1. H-covered Ru(0001) (θ = 1 ML, fcc sites), C atom (in C4H9O; bonded to 2 H, O and C) of reacted butanal (turned into C4H9O (with H from the slab, on Ru)), coverage 0.99 × 10¹⁴ cm⁻²: r2SCAN ΔSCF on r2SCAN+rVV10 geometries (remark: not checked against measurements; other products may be lower) core-level C 1s binding-energy shift (relative to C bonded to H, O and C in gaseous butanal, after adding the adsorbate-free surface's work function) -2.77 eV, initial-state part of the C 1s shift (relative to C bonded to H, O and C in gaseous butanal, after adding the adsorbate-free surface's work function) -0.09 eV, final-state (screening) part of the C 1s shift (relative to C bonded to H, O and C in gaseous butanal, after adding the adsorbate-free surface's work function) -2.68 eV
2. Al substituting for Co at the coincidence interface of Si-terminated CoSi2(111) with Ta-terminated WC-type TaN(0001), one solute atom per 0.86 nm², matched at 7:12 surface cells, rotated by 10.9°, TaN strained by -2.2% and -2.2%: r2SCAN meta-GGA (remark: this method missed its lab check; an idealized interface, with no sites tried inside the TaN; the conductor would break within itself first) Rice-Wang change in the work of separation per solute atom (negative if embrittling) (solute on the CoSi2 fracture surface) -0.74 eV, change in the work of separation per area (solute on the CoSi2 fracture surface) -0.14 J/m²
3. amorphous ternary oxide containing indium and gallium in a mole ratio of 1 to 1, In atom (bonded to 6 O; 2.74 Å from the defect) at interstitial H (charge +1; as a hydroxyl; nearest metals Ga at 2.5 Å, Ga at 2.7 Å, In at 2.7 Å, In at 2.7 Å and Ga at 2.8 Å): HSE06 on r2SCAN geometries (remark: such values missed their lab check, which had only other elements; a learned potential made the glass) quadrupole coupling C_Q of ¹¹⁵In -146 MHz
4. gaseous YCl3(AsH3), name: (arsine)trichloroyttrium: ωB97M-V//ωB97X-D3(BJ) (remark: not checked against measurements) adiabatic ionization energy 9.64 eV, vertical electron affinity 0.28 eV, adiabatic electron affinity 0.95 eV, anion vertical detachment energy 1.34 eV
5. non-crystalline Al₂O₃ with 7.2 surface OH groups per square nanometer, reaction [C4H12NSi]* + Mo(CO)6 → [C4H12NSi]Mo(CO)5* + CO at a full inhibitor layer of bis(dimethylamino)dimethylsilane (bound by SiMe2(NMe2)2 + H* → SiC4H12N* + C2H7N; 1.8 per nm²), cell footprint 1.11 nm²: optB88-vdW//r2SCAN+rVV10 (remark: not checked against measurements; an unconfirmed saddle; one patch of a glass that a learned potential made; the slab has a lower form) transition-state energy (relative to the separated reactants) 1.20 eV, activation barrier (from the adsorbed state) 1.91 eV
6. amorphous Si₃N₄ with 4.3 NH₂ and 4.3 NH per 100 Å² of surface, reaction [CHO2]* + HfCl4 → Cl* + [CHO2]HfCl3 at a full inhibitor layer of HCOOH (bound by HCOOH + NH2* → CHO2* + NH3; 4.3 per nm²), A = 1.16 nm², P = 10 Pa: transition-state theory on rev-vdW-DF2//r2SCAN+rVV10 (remark: not checked against measurements; its edge-sharing tetrahedra may be unusually reactive; one patch of a glass that a learned potential made; the slab has a lower form; with estimated vibrations) log10 of the rate constant of the reaction from the adsorbed state in s⁻¹ (250 °C) -8.1
7. cubic CeO₂, Al dopant on a Ce site (AlCe): G₀W₀@r2SCAN + r2SCAN relaxation energies (remark: r2SCAN misplaces the host's 4f levels; the host's gap may be too narrow; the carriers probably lie mostly on the host's atoms; not converged with the cell's size; not checked against measurements) transition level above valence band (+2/+1) 0.80 eV
8. GaInZnO₄ [R3m, rhombohedral], Al dopant on a Zn site (AlZn), ordered cell, q = +1, no phonon-electron scattering, n_def = 1e20 cm⁻³, isotropic average: r2SCAN + T-matrix and Boltzmann transport (remark: this method missed its lab check on dopants that give free carriers; the defect's scattering is probably a little low; the real, disordered material conducts heat much less well) lattice thermal conductivity at 200 K 37.6 W/(m K), lattice thermal conductivity at 400 K 16.1 W/(m K), lattice thermal conductivity at 600 K 10.3 W/(m K)
9. pristine Mo(110), reaction MoCl5 → MoCl4* + Cl* at a full inhibitor layer of ethanethiol (bound by EtSH → C2H5S* + ½ H2; 5.9 per nm²), A = 1.54 nm², P = 10 Pa: transition-state theory on r2SCAN+rVV10 (remark: not checked against measurements; each molecule is taken to wait as the bound ion; from a constrained structure, not a true saddle; the adsorbed precursor is ionized, so this holds only at about one per cell; the inhibitors move aside, over an unknown barrier; the product can fall back, so it assumes a further step that takes 1 s; the top may be a constrained point on the way into the layer; with estimated vibrations) log10 of the net rate per site in s⁻¹, ignoring competing reactions (250 °C) -9.3, log10 of the net rate per site in s⁻¹, ignoring competing reactions (400 °C) -7.5, log10 of the net rate per site in s⁻¹, ignoring competing reactions (550 °C) -6.3
10. otherwise hydrogen-covered (0001) face of 4H-SiC with bilayer steps, reaction CH3* + H* → CH4(g) (recombinative desorption) at an atom of a step's edge and the lower terrace's nearest (C-CH3 and Si-H), cell cross-section 2.62 nm² parallel to the surface: rev-vdW-DF2//r2SCAN+rVV10 (remark: r2SCAN+rVV10 missed its lab check on barriers; a state with two lone dangling bonds may have a lower, spin-polarized form) activation barrier 3.35 eV, reverse barrier (from the adsorbed products) 1.01 eV
11. non-polar orthorhombic (Pbcn) HfO2 with Si on 6.25% of the cation sites, clamped to the polar phase's (001) plane at -2% biaxial strain, in its own lowest orientation, one quasi-random Hf30Si2O64 cell: r2SCAN+rVV10 (remark: not checked against measurements) calculated band gap (counting any defect levels) 5.05 eV
12. the gas-phase ion-pair formation e⁻ + (SiF3)2O → SiF3OSiF2⁺ (rearranged) + F⁻ + e⁻, parent molecule: hexafluorodisiloxane: CCSD(T)//ωB97X-D3(BJ) (remark: not checked against measurements) thermochemical threshold energy at 0 K 12.07 eV
13. vapor-phase conversion of SiCl₄ and SiH₃ into SiCl₃ and SiH₃Cl by an abstraction mechanism: CCSD(T)//ωB97X-D3(BJ) (remark: the same calculation in ωB97M-V missed its lab check on activation energies) activation enthalpy at 298 K (from separated reactants, doublet path) 78.8 kJ/mol
14. substitutional N on the O site in amorphous In-Zn-O (In:Zn = 1:3), O site, d(O–Zn) = 1.93, 2.02, 2.03 Å and d(O–In) = 2.11 Å in the defect-free cell: DD-PBE0 (remark: a learned potential made the glass; not checked against measurements, and a related check on crystals missed; one site in one model) reaction energy of filling the O vacancy (negative if favourable) (from ½N2, charge 0 when empty and -1 when filled, Fermi level at the conduction band minimum) 0.02 eV, reaction energy of filling the O vacancy (negative if favourable) (from ½N2, charge +2 when empty and -1 when filled, Fermi level at the conduction band minimum) -0.88 eV
15. Rh [Fm-3m, cubic], bound vacancy–carbon pair: r2SCAN+rVV10 on rescaled r2SCAN geometries (remark: not checked against measurements) log10 of the vacancies per host atom needed to trap half of the C (100 °C) -8.3, log10 of the vacancies per host atom needed to trap half of the C (400 °C) -5.0, log10 of the vacancies per host atom needed to trap half of the C (800 °C) -3.4
16. non-crystalline HfO₂ with 6.7 surface OH groups per square nanometer, reaction O-[C3H9Si]* + Hf(MeCp)2Me2 → O-Hf(MeCp)2Me* + [C3H9Si]Me (Hf(MeCp)2Me2 = dimethylbis(methylcyclopentadienyl)hafnium) at a full inhibitor layer of (dimethylamino)trimethylsilane (bound by SiMe3(NMe2) + H* → SiC3H9* + C2H7N; 2.5 per nm²), cell footprint 1.19 nm²: ωB97M-V//r2SCAN+rVV10 (remark: not checked against measurements; from a constrained structure, not a true saddle; one patch of a glass that a learned potential made) transition-state energy (relative to the separated reactants) 2.75 eV, activation barrier (from the adsorbed state) 3.65 eV
17. perovskite SrTiO3 with 6 Y for Sr and 6 Al for Ti in 8 formula units, one quasi-random cell, stress-free, space group Pm, pseudocubic axes a ≤ b ≤ c: DFT (PBEsol) (remark: the same calculation in r2SCAN+rVV10 missed its lab check; omits the quantum motion that keeps real SrTiO3 non-polar) soft-mode frequency along a 192 cm-1, soft-mode frequency along b 215 cm-1, soft-mode frequency along c 212 cm-1, soft-mode share of the ionic permittivity along a 0.27, soft-mode share of the ionic permittivity along b 0.12, soft-mode share of the ionic permittivity along c 0.15
18. HfZrO4 [Cmmm], C on Zr's site: r2SCAN meta-GGA distance from the C atom to its nearest neighbour, O (charge +4) 1.30 Å, displacement of the C atom from the lattice site (charge +4) 1.21 Å, distance from the C atom to its nearest neighbour, O (charge +1) 1.30 Å, displacement of the C atom from the lattice site (charge +1) 1.23 Å, distance from the C atom to its nearest neighbour, O (charge -2) 1.20 Å, displacement of the C atom from the lattice site (charge -2) 0.71 Å
19. reaction Mo((CH3)3CN)(NH3)* → Mo((CH3)3CN)* + NH3* on Mo/N-terminated β-Mo2N(001): r2SCAN+rVV10//rev-vdW-DF2 (remark: this method puts whole depositions too far uphill; the program warned about an electronic state) reaction energy (each species adsorbed separately) 0.01 eV
20. Al-doped rutile TiO₂ with 1 Al replacing Ti and 1 interstitial H per 8 formula units, lowest-energy configuration found, (101) film coherently strained to RuO₂, space group P1, ideal rutile axes: r2SCAN+rVV10 (remark: this method missed its lab check; for one orientation of the dopants; r2SCAN+rVV10 missed a lab check of how strain shifts anatase's soft mode; undoped rutile TiO2 comes out much too soft) soft-mode frequency along a 58 cm-1, soft-mode frequency along b 58 cm-1, soft-mode frequency along c 110 cm-1, soft-mode share of the ionic permittivity along a 0.25, soft-mode share of the ionic permittivity along b 0.19, soft-mode share of the ionic permittivity along c 0.12
21. HfCl₄ on the monoclinic ZrO₂(-111) facet, hydroxylated with 2.3 terminal and 2.3 bridging OH per nm² and carrying 2.3 H₂O per nm², associative (non-dissociative) adsorption at 0.75 nm⁻²: rev-vdW-DF2//r2SCAN+rVV10 (remark: not checked against measurements; a bond of the surface opens) adsorption energy (negative if bound) -2.34 eV
22. AlI3 adsorbed on Al/Rh-terminated RhAl(110) precovered with 2.8 Me-amd per nm², 1.77 nm² cell, Me-amd: N,N'-dimethylacetamidinate: r2SCAN+rVV10//rev-vdW-DF2 (remark: the same calculation in rev-vdW-DF2 missed its lab check on clean surfaces; it may split as it lands; an adsorbed state may be short-lived; the clean surface's cell may differ in width) change in adsorption energy from the clean surface (positive if weaker) 0.33 eV
23. gas-phase dissociative ionization e⁻ + TiCpCl3 → TiCpCl2 + Cl⁺ + 2 e⁻: PBE0-D3(BJ)//ωB97X-D3(BJ) (remark: not checked against measurements) thermochemical threshold energy at 0 K 16.52 eV
24. gaseous AlMe(AsH3), name: (arsine)(methyl)aluminium: B2GP-PLYP-D3(BJ)//ωB97X-D3(BJ) (remark: not checked against measurements; more diffuse functions might bind the anion more; the ion is at best metastable) adiabatic electron affinity 0.04 eV, anion vertical detachment energy 0.26 eV
25. clean AlAs(110), band of the skeletal bend at C bonded to As and three C (mixed with the C-C stretch of CH3 bonded to C; rock of CH3 bonded to C; the highest in wavenumber of 3 such; 2 modes per cell) at the reacting site after the step AsH2C(CH3)3(g) → AsHC(CH3)3* + H* (at two bonded surface atoms (bare Al and bare As)), cell covering 1.4 square nanometres: r2SCAN+rVV10 (remark: the product may have lower forms) harmonic wavenumber (intensity-weighted mean) 1231 cm-1
26. Sc-doped tetragonal (P42/nmc) ZrO₂ with Sc on 6.25% of cation sites and compensating vacancies on 1.56% of O sites, on a (111) polar-phase template at +2% epitaxial strain, in its own energetically favored orientation, one Zr₃₀Sc₂O₆₃ quasirandom configuration: r2SCAN+rVV10 (remark: this method missed its lab check; the tetragonal cell is distorted, and is tetragonal only on average) energy relative to the polar Pca21 film 4.1 meV per formula unit
27. SiH₂Cl surface species on a Mo₅Si₃(110) slab with silicon termination: rev-vdW-DF2 (remark: some starts fell apart, so it may be short-lived) shortest bond from adsorbate Si to surface Mo 2.45 Å, shortest bond from adsorbate H to surface Mo 1.83 Å, longest Si-H bond length within the adsorbate 1.64 Å, Si-Cl bond length within the adsorbate 2.10 Å
28. amorphous TiSi2O6, one H2 molecule, at one cell's lowest site, centred 3.01 Å from the nearest atom of the undisturbed glass, closest contact H to O 2.72 Å: r2SCAN on r2SCAN+rVV10 geometries (remark: not checked against measurements; a learned potential made the glass) solution energy (from the free gas, negative if bound) -0.05 eV
29. reaction [Co(H₂O)₆]²⁺ + H₂NSO₃⁻ ⇌ [Co(H₂NSO₃)(H₂O)₅]⁺ + H₂O in aqueous solution, ligand, in any protonation state: sulfamate: r2SCAN-D4/SMD//B3LYP-D4 with 12 explicit outer waters (remark: the same calculation in ωB97M-V/SMD missed its lab check; the method's mean absolute error on like measurements is 1.9 log units) log10 of the binding constant at 25 °C 3.7
30. TiAl₃ [I4/mmm, tetragonal], Al–vacancy pair on the Ti sublattice, D0₂₂ phase: r2SCAN meta-GGA (remark: not checked against measurements) migration volume (in the basal plane) 5.7 Å³, Vineyard attempt frequency (in the basal plane) 110 THz, magnitude of the saddle's imaginary frequency (in the basal plane) 4.1 THz
31. Mo(CO)₆ adsorbed on the clean InP(110) surface, associative (non-dissociative) adsorption at 0.68 nm⁻²: r2SCAN+rVV10 net Bader charge on the adsorbate -0.06 e, vacuum level shift on adsorption -0.40 eV
32. organosilicate glass (SiCOH) with two methyl groups to three Si (modelled as Si27C18O45H54), reaction Si-CH3 + NH3 → Si-NH2 + CH4 of one molecule with one Si-CH3 bond, at one 1.84 Å bond picked as typical, with the attacked Si bonded to 3 O and 1 C, and the leaving C to 3 H and 1 Si at angles of 109°, 110° and 113° to the bond: r2SCAN on r2SCAN+rVV10 geometries (remark: barely checked against measurements; the glass is a bond-switching model; probably about 0.2 eV too low, to judge by coupled cluster on molecules) transition-state energy (relative to the free gas and the empty glass) 2.46 eV, activation barrier (from the molecule's lowest state beside the bond) 2.56 eV